Simulation summary

TiSi (Pnma, No. 62) (stoichiometric crystal) was studied in r2SCAN + transition-state theory with r2SCAN vibrations (remark: this method missed its lab check on diffusion in compounds; leaves out a mechanism that could be faster; a lower path may exist), where its Arrhenius activation energy at 300 °C of the net-transport (not tracer) diffusivity of Ti (along c) equals 5.85 eV, its log10 of the net-transport (not tracer) diffusivity of Ti in cm²/s at 100 °C (along c) equals -77.8, its log10 of the net-transport (not tracer) diffusivity of Ti in cm²/s at 300 °C (along c) equals -50.3, its log10 of the net-transport (not tracer) diffusivity of Ti in cm²/s at 400 °C (along c) equals -42.7, its prefactor of the net-transport (not tracer) diffusivity of Ti (along c) equals 10 cm²/s and its activation volume of the net-transport (not tracer) diffusivity of Ti (along c) equals 1.56 atomic volumes.